| Compound | System | Functional | Remark | Segregation energy E$_{seg}$ (zero: solute substituting in bulk WSi$_{2}$, negative: bound) [eV] |
|---|---|---|---|---|
| As substitution for Si at the (114)[1$\bar{1}$0] symmetric tilt GB in C11b-type WSi$_{2}$ | substituting for Si 3.5 Å from the boundary plane, one solute atom per 0.82 nm² | r2SCAN meta-GGA | not checked against measurements | -0.20 |